Simulation summary

PBEsol gives zinc-blende MgSe (F-43m) a volume of 26.2 Å³ per atom.
r2SCAN predicts that Ga4OSe4 (#8) has a net magnetic moment of 0.00 μB per atom.